First-principles data

compound	space group	functional	m_e* [m₀]
C9H8N3O5SV	P21/m	r²SCAN+rVV10	2.30
Cs₃NbBr₇	Cm, No. 8	r²SCAN+rVV10	6.60
Na3CuTi2S6	C2/m	r2SCAN	2.10
Fe₂InBr₆Cl₂	P1, No. 1	r²SCAN+U+rVV10	9.50
Hg₂PdF₄	Immm, No. 71	r²SCAN+rVV10	2.50
DyTm₂N₃	P3̄m1, No. 164	r2SCAN	0.20
Li₃TiF₈	Cmcm, No. 63	r2SCAN	11.00
RaGaAtO₆	P312, No. 149	r2SCAN	0.62
CoClF2	P-1	r²SCAN+U+rVV10	1.10
LaPrCr₂O₈	I4̄m2, No. 119	r²SCAN+U	4.10
MnSeO₃	P2₁/c, No. 14	r²SCAN+U	4.30
Na₃AmBr₆	R3, No. 146	r²SCAN+rVV10	45.00